When a neutral rhodium-on-palladium antisite in AlCuPdRh [F4̄3m] (32-atom cell) is calculated with DFT (r2SCAN), the average displacement of first-nearest-neighbor atoms away from the defect site is -0.021 Å and the maximum displacement of a host atom from its unrelaxed position is 0.036 Å. We ran DFT (r2SCAN) on a neutral niobium monovacancy in InNb₄Te₄Se₄ [F4̄3m] (52-atom cell) and found that its average displacement of first-nearest-neighbor atoms away from the defect site is 0.065 Å and its maximum displacement of a host atom from its unrelaxed position is 0.157 Å. When a neutral carbon monovacancy in InZr₄C₂S [P6̄m2] (32-atom cell) is calculated with DFT (r2SCAN), the average displacement of first-nearest-neighbor atoms away from the defect site is 0.086 Å and the maximum displacement of a host atom from its unrelaxed position is 0.091 Å. We ran DFT (r2SCAN) on a neutral antimony-on-phosphorus antisite (site 3 of 4) in Ga₇P₄Sb₃ [Cm] (42-atom cell) and found that its average displacement of first-nearest-neighbor atoms away from the defect site is 0.193 Å and its maximum displacement of a host atom from its unrelaxed position is 0.203 Å. We ran DFT (r2SCAN) on a neutral Si vacancy in Ti5Si [R32] (24-atom cell) and found that its average displacement of first-nearest-neighbor atoms away from the defect site is 0.019 Å and its maximum displacement of a host atom from its unrelaxed position is 0.082 Å. We ran DFT (r2SCAN) on a neutral Nb vacancy (site 4 of 6) in Nb8AsP7 [Amm2] (32-atom cell) and found that its average displacement of first-nearest-neighbor atoms away from the defect site is -0.002 Å and its maximum displacement of a host atom from its unrelaxed position is 0.103 Å. We ran DFT (r2SCAN) on a neutral N vacancy (site 3 of 4) in Zr5Ti3N4 [Pmm2] (36-atom cell) and found that its average displacement of first-nearest-neighbor atoms away from the defect site is 0.062 Å and its maximum displacement of a host atom from its unrelaxed position is 0.118 Å. When a neutral cobalt monovacancy (site 1 of 2) in Co₃Fe₅ [P4/mmm] (32-atom cell) is calculated with DFT (r2SCAN), the average displacement of first-nearest-neighbor atoms away from the defect site is -0.073 Å and the maximum displacement of a host atom from its unrelaxed position is 0.073 Å. When a neutral gallium-on-lanthanum antisite in ordered LaGa₀.₅Al₃.₅ [P4̄m2] (30-atom cell) is calculated with DFT (r2SCAN), the average displacement of first-nearest-neighbor atoms away from the defect site is -0.011 Å and the maximum displacement of a host atom from its unrelaxed position is 0.095 Å. We ran DFT-PBEsol on a neutral titanium monovacancy (next to 6 Co and 2 Ti) in Co₃Ti₄ [R3̄] (28-atom cell) and found that its average displacement of first-nearest-neighbor atoms away from the defect site is -0.435 Å and its maximum displacement of a host atom from its unrelaxed position is 1.225 Å. We ran DFT-PBEsol on a neutral As-on-Rh antisite in ZrRhAs [F-43m] (24-atom cell) and found that its average displacement of first-nearest-neighbor atoms away from the defect site is 0.077 Å and its maximum displacement of a host atom from its unrelaxed position is 0.360 Å. We ran DFT-PBEsol on a neutral ytterbium-on-bismuth antisite in Bi₃Yb₄ [I4̄3d] (28-atom cell) and found that its average displacement of first-nearest-neighbor atoms away from the defect site is 0.210 Å and its maximum displacement of a host atom from its unrelaxed position is 0.243 Å.